Calculated properties

* m-HfO2, C(i), total magnetic moment 0 μB for q = +2 and 1 μB for q = +1: HISS (remark: such values missed their lab check) lattice relaxation energy in charge state +2, starting from the relaxed structure of charge state +1 1.78 eV, mean number of phonons emitted (Huang–Rhys factor) on relaxing in charge state +2 from the charge +1 geometry 40, effective vibrational quantum ħΩ at charge +2 along the generalized coordinate Q between charge states +2 and +1 41 meV, lattice relaxation energy in charge state +1, starting from the relaxed structure of charge state +2 1.48 eV, mean number of phonons emitted (Huang–Rhys factor) on relaxing in charge state +1 from the charge +2 geometry 33, effective vibrational quantum ħΩ at charge +1 along the generalized coordinate Q between charge states +2 and +1 41 meV